Task: estimate the HSE06 hybrid DFT result for Sb substituting for Ta in TaO in Pm-3m (1 in 12) (remark: doubtful: the average over energy may be far from the value at the Fermi level itself, and can even change the other way).
Answer: N(E) within ~0.4 eV of E_F 0.192 states/eV per atom

Q: What does HSE06 hybrid DFT give for Ba₂Au₄SiGeS₄Se₄ in P2?
A: The calculated band gap is 1.73 eV.